DFT results

Within r2SCAN+rVV10 on r2SCAN geometries, one impact of a neutral 75 eV Ar atom on surface-fluorinated monoclinic HfO2(-111) (F areal density 18.3 nm⁻²) (at normal incidence, aiming point 0.1 Å from the highest-lying atom (F), impact line 0.08 Å from F 1.8 Å higher than the top and 0.69 Å from Hf at the top, slab temperature 0 K, at the maximum of the force on the projectile) (remark: not checked against measurements; one trajectory, not a mean) is found to have a potential energy change ΔE_pot from the resting slab and far-off projectile of 32.31 eV.